At the PET-OMat-S (machine-learned potential) level, Pb2CdSn2S5 (R-3m) shows a formation energy of -0.5 eV/atom.